Relaxed structures from a DFT study of these cases:
- an S vacancy with added N near the interface of amorphous Al2O3 on monolayer MoS2
- an S vacancy near the interface of amorphous Al2O3 on monolayer MoS2

They can include metastable forms and reference structures, such as a clean host or a free molecule. Learned potentials proposed many of the starting structures, and made any amorphous part.

A periodic cell (Al60H8Mo16NO94S31, charge +1), relaxed in r2SCAN+rVV10:
210
Lattice="12.6898 0 0 0 10.9897 0 0 0 19.6064" pbc="T T T"
S 3.758 7.009 1.323
S 5.331 4.255 1.547
S 0.567 7.02 1.524
S 6.928 7.02 1.546
S 2.162 9.76 1.538
S 5.346 9.767 1.54
S 0.549 1.531 1.64
S 3.746 1.509 1.551
S 6.922 1.528 1.571
S 10.087 1.535 1.575
S 2.158 4.259 1.572
S 8.502 4.273 1.57
S 11.684 4.272 1.565
S 10.079 7.037 1.564
S 8.512 9.784 1.557
S 11.638 9.78 1.567
Mo 5.262 6.136 3.046
Mo 2.237 6.15 3.044
Mo 3.759 8.75 3.037
Mo 2.166 0.591 3.11
Mo 5.33 0.597 3.109
Mo 8.5 0.614 3.129
Mo 11.66 0.604 3.141
Mo 3.747 3.341 3.115
Mo 6.906 3.362 3.122
Mo 10.093 3.372 3.129
Mo 8.497 6.111 3.114
Mo 11.682 6.118 3.096
Mo 0.556 8.85 3.08
Mo 6.926 8.856 3.101
Mo 10.081 8.863 3.13
Mo 0.584 3.378 3.151
N 3.747 7.01 3.978
S 0.618 7.026 4.624
S 6.866 7.023 4.639
S 2.182 9.686 4.596
S 5.308 9.719 4.635
S 0.582 1.518 4.683
S 3.748 1.5 4.663
S 6.903 1.524 4.679
S 10.086 1.537 4.688
S 2.199 4.332 4.651
S 5.303 4.312 4.65
S 8.496 4.283 4.684
S 11.682 4.314 4.663
S 10.094 7.028 4.665
S 8.495 9.771 4.689
S 11.682 9.756 4.682
H 1.845 10.611 6.577
H 8.274 7.029 6.769
H 9.131 2.389 7.234
H 3.224 2.368 7.283
O 2.243 2.667 7.298
O 11.311 3.59 7.327
O 2.257 10.925 7.393
O 10.512 9.199 7.615
O 4.694 2.074 7.744
O 11.613 6.645 7.669
O 8.479 6.938 7.711
O 12.327 0.685 7.801
O 0.721 8.946 7.823
O 9.462 1.779 7.902
O 6.61 4.595 7.994
O 1.034 5.386 8.028
O 3.811 4.818 8.091
Al 11.963 4.962 8.111
Al 1.339 1.341 8.168
Al 11.311 2.12 8.234
Al 10.19 7.611 8.178
Al 11.962 9.923 8.195
Al 0.75 7.196 8.277
O 2.697 7.612 8.278
Al 5.212 3.643 8.392
Al 2.143 4.077 8.447
Al 2.508 9.416 8.447
O 4.511 9.928 8.42
Al 7.084 6.113 8.609
O 5.577 7.17 8.574
Al 5.124 0.65 8.684
Al 3.915 6.447 8.752
O 6.79 1.125 9.11
O 0.468 2.792 9.104
Al 8.5 1.468 9.383
Al 5.497 8.764 9.367
O 2.337 1.143 9.621
O 11.53 4.911 9.847
O 10.063 7.297 9.886
O 10.904 1.995 9.993
O 0.214 7.369 9.98
O 11.982 9.947 9.978
O 9.339 0.113 10.143
O 2.553 3.788 10.141
O 5.199 3.421 10.181
O 6.864 9.395 10.227
O 2.139 9.691 10.21
O 7.563 6.238 10.31
O 4.822 0.585 10.492
O 3.648 6.2 10.507
Al 1.532 2.395 10.613
O 7.976 2.632 10.633
Al 11.677 3.403 10.737
Al 11.215 0.337 10.81
Al 11.494 6.499 10.752
Al 3.087 0.193 10.939
Al 6.159 1.966 10.859
O 4.629 8.599 10.891
Al 0.555 8.908 10.887
Al 3.93 4.484 11.092
Al 8.204 10.17 11.065
Al 8.886 7.216 11.31
O 0.194 0.914 11.372
Al 3.39 7.594 11.631
Al 5.596 9.994 11.747
O 0.425 3.276 11.812
Al 6.787 5.671 11.783
O 9.128 8.905 11.839
O 7.019 0.233 11.983
O 2.574 1.717 12.124
Al 8.775 3.185 12.073
O 10.478 3.638 12.055
O 10.201 6.324 12.101
O 1.731 7.988 12.127
O 12.527 5.756 12.236
O 5.268 5.01 12.269
O 12.016 8.466 12.288
O 3.871 10.392 12.414
O 10.622 10.891 12.489
O 5.83 2.333 12.623
O 2.821 4.431 12.625
O 7.656 4.381 12.696
O 7.689 6.863 12.736
Al 0.734 1.571 12.906
Al 10.519 9.167 13.014
Al 0.955 4.477 13.075
Al 10.894 5.043 13.11
Al 0.431 7.224 13.12
O 8.783 1.859 13.203
O 6.168 9.079 13.194
O 3.973 7.172 13.317
Al 7.041 1.302 13.619
Al 3.17 2.756 13.597
Al 10.283 1.105 13.702
Al 6.042 3.876 13.683
O 1.386 0.08 13.811
Al 3.123 10.871 13.873
Al 3.337 5.642 14.015
O 11.97 1.599 14.072
O 1.436 2.906 14.118
Al 8.05 5.811 14.115
O 1.512 5.928 14.135
Al 4.874 8.437 14.169
O 12.136 4.406 14.297
O 9.592 4.908 14.326
O 4.292 3.941 14.472
O 9.433 8.706 14.464
O 12.056 7.206 14.65
O 3.713 1.349 14.65
O 6.835 2.678 14.823
O 6.5 5.318 14.817
Al 7.45 9.195 14.756
O 6.915 10.961 14.803
O 3.613 9.534 14.935
O 11.685 9.802 14.899
Al 0.215 0.027 15.104
O 9.751 0.486 15.214
Al 12.555 2.892 15.372
O 5.99 8.289 15.505
Al 0.025 5.703 15.652
O 8.407 6.653 15.733
O 3.594 5.913 15.824
Al 10.083 7.187 15.763
Al 9.878 4.414 16.039
Al 12.502 8.434 15.975
Al 9.999 9.852 16.015
O 10.767 2.882 16.214
Al 4.403 4.387 16.233
O 0.464 1.358 16.263
O 1.092 9.707 16.263
Al 4.056 1.498 16.401
O 10.978 5.738 16.405
O 8.217 9.681 16.432
O 0.644 4.174 16.465
Al 2.842 9.58 16.515
Al 7.041 0.081 16.643
Al 6.995 2.818 16.588
Al 7.058 5.581 16.607
O 0.934 7.07 16.606
Al 9.821 1.461 16.673
O 3.329 3.075 16.817
O 8.306 4.201 16.787
O 10.864 8.41 16.769
O 5.708 1.377 16.889
O 8.135 1.503 17.143
O 5.878 4.151 17.062
Al 2.599 6.67 17.122
O 2.993 0.257 17.198
Al 5.537 8.139 17.197
O 3.602 8.198 17.336
O 10.556 0.068 17.477
Al 1.935 3.877 17.605
Al 1.333 0.822 17.674
O 6.288 6.715 17.706
O 5.918 9.854 17.692
H 11.288 10.943 18.102
O 2.545 5.351 18.234
H 5.336 10.332 18.293
O 1.495 2.407 18.554
H 0.444 9.914 18.762
O 0.411 10.871 18.797
H 0.994 2.42 19.385

A periodic cell (Al60H8Mo16NO94S31, charge +2, net moment 1 μB), relaxed in r2SCAN+rVV10:
210
Lattice="12.6898 0 0 0 10.9897 0 0 0 19.6064" pbc="T T T"
S 3.654 7.104 1.313
S 3.644 1.6 1.538
S 5.226 4.35 1.53
S 8.397 4.369 1.548
S 11.582 4.367 1.546
S 0.466 7.117 1.51
S 6.823 7.115 1.532
S 9.977 7.132 1.547
S 2.064 9.852 1.535
S 5.242 9.858 1.53
S 8.408 9.875 1.541
S 0.446 1.623 1.625
S 6.817 1.619 1.552
S 9.985 1.628 1.557
S 2.052 4.35 1.558
S 11.537 9.874 1.554
Mo 2.132 6.241 3.03
Mo 5.16 6.228 3.034
Mo 3.657 8.842 3.032
Mo 2.064 0.685 3.099
Mo 5.23 0.69 3.096
Mo 8.397 0.706 3.109
Mo 11.558 0.698 3.127
Mo 3.645 3.433 3.099
Mo 0.478 3.471 3.135
Mo 6.803 3.455 3.102
Mo 9.988 3.469 3.107
Mo 8.393 6.205 3.095
Mo 11.58 6.213 3.078
Mo 0.453 8.944 3.072
Mo 6.824 8.948 3.089
Mo 9.978 8.957 3.114
N 3.646 7.099 3.964
S 3.648 1.594 4.648
S 2.095 4.422 4.637
S 5.203 4.401 4.633
S 11.575 4.41 4.645
S 0.514 7.117 4.61
S 6.767 7.114 4.627
S 9.991 7.121 4.647
S 2.076 9.784 4.59
S 5.209 9.813 4.624
S 0.478 1.614 4.671
S 6.803 1.618 4.661
S 9.98 1.636 4.665
S 8.392 4.378 4.663
S 8.393 9.866 4.672
S 11.578 9.851 4.669
H 1.94 10.68 6.578
H 8.345 7.021 6.78
H 9.025 2.086 7.094
H 3.217 2.383 7.314
O 2.235 2.699 7.339
O 11.358 3.563 7.325
O 2.27 10.965 7.441
O 4.685 2.107 7.745
O 11.64 6.654 7.669
O 8.527 6.955 7.728
O 10.553 9.231 7.747
O 12.338 0.698 7.811
O 9.433 1.694 7.872
O 0.759 8.961 7.856
O 6.659 4.615 8.002
O 1.06 5.401 8.009
O 3.877 4.866 8.054
Al 11.988 4.959 8.087
Al 1.325 1.379 8.206
Al 11.233 2.077 8.169
Al 10.227 7.611 8.215
Al 12.031 9.949 8.226
Al 0.778 7.203 8.276
O 2.728 7.626 8.305
Al 5.259 3.665 8.377
Al 2.233 4.158 8.397
O 4.517 9.94 8.439
Al 2.538 9.436 8.467
Al 7.133 6.13 8.622
O 5.63 7.2 8.578
Al 5.121 0.672 8.665
Al 3.977 6.482 8.749
O 6.792 1.112 9.069
O 0.452 2.789 9.215
Al 8.484 1.428 9.375
Al 5.523 8.785 9.378
O 2.336 1.156 9.65
O 11.561 4.896 9.823
O 10.847 1.951 9.94
O 10.109 7.282 9.917
O 0.235 7.367 9.98
O 2.617 3.867 10.101
O 12.063 10.017 10.059
O 9.305 0.059 10.155
O 5.239 3.442 10.174
O 2.151 9.711 10.242
O 7.607 6.236 10.327
O 6.882 9.38 10.27
O 4.836 0.632 10.472
O 3.726 6.204 10.504
Al 1.666 2.492 10.595
O 7.983 2.578 10.64
Al 11.741 3.341 10.63
Al 11.039 0.306 10.792
Al 11.533 6.456 10.755
Al 3.139 0.195 10.94
Al 6.158 1.97 10.859
O 4.641 8.608 10.897
Al 0.617 8.854 10.928
Al 4.004 4.504 11.096
Al 8.214 10.117 11.137
Al 8.945 7.186 11.347
O 0.077 0.941 11.37
Al 3.447 7.565 11.646
O 0.447 3.162 11.809
Al 6.839 5.649 11.795
Al 5.631 9.948 11.787
O 9.187 8.873 11.885
O 7.033 0.194 12.025
O 10.535 3.573 11.998
O 2.577 1.697 12.101
Al 8.818 3.146 12.06
O 10.264 6.27 12.113
O 1.781 7.937 12.129
O 12.597 5.682 12.213
O 5.312 5.004 12.289
O 12.071 8.427 12.3
O 3.927 10.411 12.415
O 10.62 10.865 12.498
O 5.826 2.31 12.629
O 2.865 4.378 12.606
O 7.691 4.337 12.684
O 7.752 6.821 12.76
Al 0.8 1.556 12.936
Al 0.998 4.423 13.094
Al 10.932 4.958 13.092
Al 0.481 7.158 13.12
Al 10.598 9.144 13.089
O 8.81 1.83 13.206
O 6.2 9.018 13.215
O 4.012 7.131 13.327
Al 7.061 1.265 13.631
Al 3.236 2.718 13.597
Al 10.308 1.084 13.718
Al 6.08 3.847 13.693
O 1.417 0.029 13.756
Al 3.163 10.815 13.884
Al 3.385 5.596 14.022
O 12.011 1.557 14.058
O 1.491 2.865 14.115
Al 8.101 5.752 14.127
O 1.562 5.87 14.132
Al 4.919 8.371 14.203
O 12.178 4.347 14.285
O 9.629 4.82 14.311
O 4.324 3.911 14.481
O 9.462 8.652 14.501
O 12.111 7.15 14.639
O 3.735 1.302 14.652
O 6.859 2.636 14.825
O 6.544 5.275 14.82
Al 7.488 9.151 14.781
O 11.715 9.741 14.825
O 6.951 10.917 14.817
O 3.648 9.479 14.934
Al 0.248 10.954 15.074
O 9.793 0.441 15.223
Al 12.575 2.841 15.387
O 6.035 8.245 15.534
Al 0.057 5.654 15.658
O 8.455 6.581 15.748
O 3.64 5.883 15.825
Al 10.11 7.153 15.782
Al 9.904 4.368 16.038
Al 12.547 8.376 15.954
Al 10.019 9.813 16.043
O 0.498 1.296 16.237
O 10.801 2.835 16.212
O 1.125 9.655 16.206
Al 4.424 4.348 16.256
Al 4.082 1.45 16.409
O 11.011 5.695 16.391
O 0.672 4.123 16.465
Al 2.871 9.529 16.515
O 8.246 9.638 16.456
Al 7.022 2.769 16.595
Al 7.09 5.527 16.619
O 0.972 7.019 16.605
Al 7.065 0.036 16.662
Al 9.851 1.417 16.688
O 3.353 3.025 16.815
O 8.338 4.144 16.79
O 10.922 8.379 16.76
O 5.734 1.331 16.892
O 8.163 1.455 17.149
O 5.907 4.103 17.065
Al 2.637 6.626 17.125
O 3.01 0.207 17.193
Al 5.574 8.092 17.225
O 3.633 8.155 17.343
O 10.591 0.02 17.48
Al 1.962 3.828 17.61
Al 1.353 0.78 17.666
O 6.324 6.662 17.718
O 5.948 9.808 17.714
H 11.335 10.89 18.094
O 2.597 5.296 18.221
H 5.384 10.274 18.341
O 1.508 2.36 18.547
H 0.474 9.877 18.814
O 0.397 10.831 18.758
H 0.991 2.369 19.371

A periodic cell (Al60H8Mo16NO94S31, charge +3), relaxed in r2SCAN+rVV10:
210
Lattice="12.6898 0 0 0 10.9897 0 0 0 19.6064" pbc="T T T"
S 3.752 6.962 1.323
S 3.737 1.46 1.55
S 5.324 4.205 1.544
S 0.559 6.971 1.534
S 6.923 6.969 1.548
S 2.152 9.714 1.543
S 5.339 9.72 1.541
S 0.545 1.482 1.645
S 6.917 1.479 1.574
S 10.086 1.485 1.588
S 2.152 4.213 1.576
S 8.497 4.223 1.579
S 11.681 4.224 1.576
S 10.077 6.983 1.573
S 8.509 9.732 1.565
S 11.637 9.731 1.575
Mo 2.231 6.102 3.05
Mo 5.26 6.085 3.046
Mo 3.753 8.704 3.041
Mo 2.162 0.544 3.114
Mo 5.327 0.551 3.109
Mo 8.494 0.561 3.134
Mo 3.743 3.293 3.114
Mo 6.898 3.314 3.124
Mo 10.093 3.321 3.142
Mo 8.49 6.059 3.119
Mo 11.676 6.068 3.112
Mo 0.552 8.798 3.09
Mo 6.917 8.806 3.101
Mo 10.079 8.812 3.136
Mo 11.659 0.553 3.153
Mo 0.582 3.325 3.16
N 3.747 6.967 3.968
S 0.616 6.979 4.632
S 6.857 6.976 4.64
S 2.177 9.643 4.602
S 5.302 9.674 4.634
S 0.583 1.468 4.688
S 3.743 1.456 4.664
S 6.894 1.476 4.68
S 10.079 1.483 4.69
S 8.48 4.235 4.686
S 2.2 4.287 4.65
S 5.295 4.262 4.651
S 11.677 4.256 4.664
S 10.082 6.98 4.671
S 8.486 9.718 4.686
S 11.676 9.701 4.688
H 1.888 10.628 6.558
H 8.296 7.027 6.769
H 9.13 2.406 7.218
H 3.247 2.384 7.264
O 2.265 2.684 7.276
O 11.332 3.628 7.302
O 2.279 10.948 7.382
O 4.705 2.09 7.74
O 11.627 6.682 7.66
O 8.494 6.959 7.714
O 10.527 9.24 7.672
O 12.337 0.714 7.788
O 0.743 8.977 7.825
O 9.476 1.815 7.895
O 6.628 4.611 8.007
O 1.048 5.416 8.03
Al 1.35 1.366 8.134
O 3.82 4.835 8.082
Al 11.977 5 8.104
Al 11.327 2.157 8.22
Al 10.201 7.625 8.186
Al 12.005 9.963 8.197
Al 0.772 7.226 8.278
O 2.708 7.637 8.292
Al 5.219 3.664 8.378
Al 2.153 4.094 8.423
Al 2.536 9.444 8.446
O 4.516 9.943 8.427
Al 7.099 6.136 8.616
O 5.586 7.184 8.58
Al 5.143 0.665 8.673
Al 3.924 6.462 8.748
O 6.805 1.136 9.105
O 0.48 2.82 9.066
Al 8.509 1.501 9.374
Al 5.501 8.776 9.372
O 2.314 1.147 9.617
O 11.523 4.942 9.834
O 10.072 7.328 9.893
O 10.9 2.035 9.978
O 0.211 7.401 9.975
O 12.02 10.007 9.995
O 9.342 0.14 10.142
O 2.573 3.776 10.123
O 5.196 3.437 10.172
O 6.859 9.414 10.246
O 2.143 9.731 10.217
O 7.575 6.266 10.318
O 4.825 0.624 10.477
O 3.645 6.203 10.502
Al 1.508 2.412 10.596
O 7.974 2.65 10.637
Al 11.647 3.446 10.741
Al 11.163 0.373 10.802
Al 11.496 6.524 10.758
Al 3.11 0.231 10.948
Al 6.166 1.976 10.858
O 4.623 8.612 10.895
Al 0.573 8.913 10.905
Al 3.933 4.498 11.094
Al 8.209 10.192 11.072
O 0.16 0.985 11.346
Al 8.892 7.247 11.316
Al 3.4 7.586 11.637
Al 5.603 10.002 11.748
O 0.418 3.303 11.784
Al 6.792 5.695 11.784
O 9.141 8.932 11.846
O 7.018 0.245 11.991
O 2.557 1.726 12.107
Al 8.768 3.207 12.079
O 10.468 3.665 12.062
O 10.2 6.347 12.107
O 1.742 7.995 12.123
O 12.525 5.769 12.23
O 5.276 5.019 12.257
O 12.028 8.485 12.289
O 3.896 10.426 12.414
O 10.623 10.919 12.485
O 5.835 2.351 12.621
O 2.823 4.437 12.617
O 7.659 4.411 12.705
O 7.684 6.893 12.745
Al 0.745 1.58 12.915
Al 10.537 9.197 13.038
Al 0.952 4.487 13.077
Al 10.892 5.068 13.122
Al 0.437 7.231 13.124
O 8.778 1.878 13.207
O 6.171 9.079 13.203
O 3.985 7.169 13.319
Al 7.045 1.308 13.617
Al 3.172 2.764 13.592
Al 10.281 1.125 13.708
Al 6.04 3.891 13.685
O 1.381 0.074 13.783
Al 3.122 10.869 13.873
Al 3.332 5.647 14.023
O 11.972 1.608 14.061
O 1.434 2.914 14.102
Al 8.049 5.829 14.124
O 1.513 5.939 14.126
Al 4.871 8.431 14.187
O 12.135 4.413 14.294
O 9.594 4.938 14.339
O 4.291 3.95 14.472
O 9.414 8.731 14.469
O 3.703 1.354 14.644
O 12.046 7.203 14.646
O 6.831 2.681 14.826
O 6.499 5.328 14.817
Al 7.475 9.172 14.769
O 6.932 10.943 14.801
O 3.61 9.533 14.932
O 11.674 9.802 14.866
Al 0.214 0.021 15.092
O 9.742 0.494 15.213
Al 12.549 2.893 15.374
O 5.995 8.295 15.516
Al 0.017 5.703 15.662
O 8.393 6.684 15.739
O 3.59 5.92 15.829
Al 10.081 7.183 15.779
Al 9.879 4.415 16.046
Al 12.5 8.43 15.967
Al 10.011 9.864 16.012
O 10.763 2.882 16.207
Al 4.391 4.39 16.241
O 1.083 9.706 16.236
O 0.464 1.354 16.25
Al 4.039 1.502 16.398
O 10.975 5.74 16.42
O 8.216 9.704 16.445
O 0.641 4.173 16.462
Al 2.83 9.58 16.512
Al 6.992 2.83 16.598
Al 7.054 5.589 16.608
O 0.929 7.071 16.604
Al 7.022 0.094 16.659
Al 9.814 1.466 16.678
O 3.32 3.078 16.819
O 8.301 4.211 16.782
O 10.865 8.421 16.762
O 5.698 1.387 16.874
O 8.125 1.509 17.148
O 5.873 4.166 17.064
Al 2.59 6.671 17.128
O 2.981 0.257 17.193
Al 5.519 8.151 17.206
O 3.596 8.202 17.338
O 10.562 0.071 17.466
Al 1.926 3.879 17.611
Al 1.321 0.824 17.672
O 6.293 6.733 17.713
O 5.911 9.866 17.699
H 11.286 10.941 18.1
O 2.539 5.352 18.24
H 5.32 10.343 18.293
O 1.478 2.408 18.556
H 0.437 9.901 18.749
O 0.405 10.859 18.791
H 0.945 2.434 19.365

A periodic cell (Al60H8Mo16NO94S31, charge +1), relaxed in HSE06+D3(BJ):
210
Lattice="12.6898 0 0 0 10.9897 0 0 0 19.6064" pbc="T T T"
S 3.701 7.115 1.367
S 3.693 1.615 1.579
S 6.865 1.637 1.595
S 10.033 1.647 1.597
S 2.103 4.367 1.604
S 5.272 4.366 1.58
S 8.446 4.384 1.593
S 11.632 4.383 1.592
S 0.516 7.128 1.559
S 6.869 7.13 1.58
S 10.026 7.146 1.591
S 2.111 9.863 1.574
S 5.29 9.87 1.574
S 8.458 9.893 1.583
S 11.585 9.89 1.59
S 0.498 1.644 1.654
Mo 2.111 0.7 3.115
Mo 5.277 0.703 3.117
Mo 8.447 0.724 3.132
Mo 11.608 0.716 3.141
Mo 3.692 3.443 3.125
Mo 6.851 3.471 3.128
Mo 10.039 3.483 3.133
Mo 5.203 6.245 3.066
Mo 8.444 6.22 3.12
Mo 11.629 6.227 3.105
Mo 2.183 6.257 3.065
Mo 3.704 8.853 3.059
Mo 0.498 8.959 3.092
Mo 6.875 8.966 3.113
Mo 10.028 8.974 3.136
Mo 0.528 3.484 3.157
N 3.691 7.115 3.981
S 3.694 1.602 4.65
S 2.142 4.427 4.645
S 5.249 4.411 4.64
S 0.556 7.137 4.616
S 6.82 7.134 4.63
S 10.041 7.138 4.65
S 2.117 9.804 4.586
S 5.26 9.831 4.628
S 0.525 1.625 4.666
S 6.851 1.632 4.663
S 10.031 1.648 4.668
S 8.442 4.392 4.668
S 11.626 4.422 4.655
S 8.446 9.885 4.674
S 11.625 9.872 4.666
H 1.878 10.588 6.594
H 8.291 7.009 6.778
H 9.128 2.338 7.232
H 3.224 2.335 7.311
O 2.252 2.632 7.324
O 11.349 3.54 7.325
O 2.259 10.891 7.424
O 10.544 9.147 7.626
O 11.634 6.592 7.67
O 8.493 6.903 7.713
O 12.341 0.65 7.815
O 4.709 2.045 7.757
O 0.737 8.902 7.835
O 9.468 1.74 7.899
O 6.609 4.574 7.995
O 1.055 5.348 8.041
O 3.822 4.788 8.105
Al 11.989 4.912 8.116
Al 1.344 1.31 8.195
Al 11.31 2.076 8.226
Al 10.218 7.562 8.18
Al 11.983 9.882 8.207
Al 0.76 7.153 8.287
O 2.709 7.578 8.293
Al 5.223 3.613 8.401
O 4.526 9.905 8.418
Al 2.163 4.044 8.465
Al 2.506 9.379 8.463
Al 7.092 6.084 8.609
O 5.585 7.143 8.578
Al 5.136 0.624 8.693
Al 3.927 6.415 8.763
O 6.803 1.097 9.118
O 0.485 2.763 9.134
Al 8.518 1.429 9.389
Al 5.495 8.738 9.364
O 2.348 1.109 9.638
O 11.551 4.86 9.844
O 10.081 7.237 9.88
O 10.911 1.951 9.98
O 0.219 7.328 9.982
O 12.007 9.916 9.987
O 9.349 0.071 10.139
O 5.221 3.39 10.185
O 2.582 3.751 10.151
O 6.858 9.371 10.223
O 2.144 9.659 10.219
O 7.574 6.204 10.305
O 4.836 0.55 10.495
O 3.665 6.165 10.514
Al 1.56 2.364 10.629
O 8.002 2.599 10.625
Al 11.721 3.344 10.718
Al 11.508 6.442 10.743
Al 11.235 0.305 10.807
Al 3.102 0.154 10.939
Al 6.186 1.934 10.851
O 4.627 8.573 10.883
Al 0.566 8.862 10.887
Al 3.956 4.451 11.092
Al 8.21 10.131 11.051
Al 8.907 7.166 11.3
O 0.195 0.906 11.373
Al 3.398 7.563 11.625
Al 5.609 9.973 11.724
O 0.454 3.249 11.815
Al 6.81 5.632 11.777
O 9.137 8.86 11.81
O 7.039 0.202 11.967
O 10.509 3.59 12.032
O 2.59 1.679 12.131
Al 8.807 3.147 12.06
O 10.223 6.28 12.092
O 1.738 7.945 12.115
O 12.542 5.714 12.226
O 5.291 4.978 12.263
O 12.032 8.43 12.282
O 3.885 10.359 12.407
O 10.638 10.846 12.475
O 5.864 2.3 12.605
O 2.843 4.394 12.622
O 7.682 4.342 12.674
O 7.715 6.819 12.722
Al 0.749 1.546 12.904
Al 10.525 9.123 12.978
Al 0.974 4.444 13.072
Al 10.921 4.992 13.085
Al 0.44 7.182 13.103
O 8.814 1.819 13.183
O 6.187 9.052 13.164
O 3.985 7.147 13.305
Al 7.071 1.272 13.591
Al 3.179 2.729 13.593
Al 10.309 1.063 13.683
Al 6.066 3.836 13.662
O 1.4 0.053 13.8
Al 3.134 10.855 13.854
Al 3.357 5.61 13.992
O 11.987 1.565 14.063
O 1.451 2.876 14.112
Al 8.083 5.756 14.088
O 1.53 5.897 14.113
Al 4.885 8.426 14.134
O 12.157 4.371 14.282
O 9.618 4.85 14.294
O 4.319 3.903 14.45
O 9.459 8.674 14.432
O 3.727 1.324 14.635
O 12.071 7.174 14.631
Al 7.463 9.17 14.72
O 6.862 2.641 14.795
O 6.532 5.273 14.789
O 6.936 10.931 14.768
O 3.63 9.517 14.909
O 11.709 9.776 14.901
Al 0.235 10.988 15.094
O 9.772 0.451 15.19
Al 12.569 2.86 15.358
O 6.006 8.266 15.462
Al 0.041 5.671 15.629
O 8.446 6.602 15.693
Al 10.114 7.152 15.721
O 3.612 5.868 15.795
Al 9.898 4.38 16.008
Al 12.518 8.404 15.953
Al 10.019 9.815 15.98
O 0.482 1.328 16.248
O 10.783 2.847 16.195
Al 4.432 4.351 16.202
O 1.113 9.674 16.247
Al 4.077 1.468 16.379
O 0.662 4.142 16.444
O 10.998 5.702 16.373
O 8.234 9.649 16.387
Al 2.86 9.551 16.485
Al 7.062 0.049 16.601
Al 9.837 1.425 16.643
Al 7.018 2.783 16.554
Al 7.085 5.54 16.568
O 0.953 7.037 16.574
O 10.878 8.371 16.739
O 3.358 3.047 16.794
O 8.329 4.163 16.757
O 5.728 1.339 16.857
O 5.904 4.113 17.031
O 8.151 1.468 17.109
Al 2.616 6.635 17.082
Al 5.56 8.103 17.149
O 3.01 0.228 17.174
O 3.622 8.162 17.291
O 10.559 0.035 17.459
Al 1.962 3.851 17.572
Al 1.357 0.801 17.654
O 6.312 6.682 17.65
O 5.948 9.81 17.66
H 11.306 10.927 18.061
O 2.56 5.326 18.2
H 5.377 10.28 18.27
O 1.531 2.386 18.533
H 0.468 9.92 18.77
O 0.426 10.873 18.784
H 1.018 2.403 19.351
